Calculated properties

As3 Ga4 In1 P2 (space group R3m), -2.4% (0001) biaxial strain by GGA-PBEsol -> calculated Eg (direct) 0.619 eV